DFT results

Calculations on orthorhombic TaMo3Se8 in Imm2, no. 44 (biaxially strained by -0.5% in the (010) plane) with PBE+D3(BJ) yield a volume of 20 Å³ per atom.
Calculations on orthorhombic TaNb2P3 in Fdd2, no. 43 (biaxially strained by +1.5% in the (001) plane) with PBEsol yield a calculated band gap of 0.0 eV.
With PET-OMAD-S+D3(BJ) (machine-learned potential), we obtain for monoclinic LiSbSe2 in Cm, no. 8 a highest zone-centre vibration of the computed cell of 261.0 cm⁻¹.
With r2SCAN+rVV10, we obtain for trigonal Cd2HgZnTe4 in P3m1, no. 156 (remark: doubtful: it includes the strain energy of another functional's geometry) a formation energy of -0.4 eV per atom.
With PBE+U, we obtain for Rb2NiSi2O6 in C2221 a largest spin moment on one atom of 1.790 μB.
Calculations on IrMoO5 in Amm2 (-0.8% biaxial strain in the (001) plane) with PBE yield a density of states within about 0.2 eV of the Fermi level of 0.289 states/eV per atom, an energy relative to the unstrained cell of 3.008 meV/atom and a mean in-plane stress, positive in tension of -4.561 GPa.
With HSEsol, we obtain for dolomite-type BaB2SnO6 a calculated smallest direct gap of 5.934 eV.
With r2SCAN, we obtain for a 2D sheet of AgGaSSe a density of states within about 0.2 eV of the Fermi level of 0.679 states/eV per atom and a mean in-plane Young's modulus of the sheet of 20.02 N/m.